Calculated properties

Crystal  Theory  Remark  Hole mass (harmonic mean over directions) [m_e]
rhombohedral ScCuO₂  r²SCAN  doubtful  0.996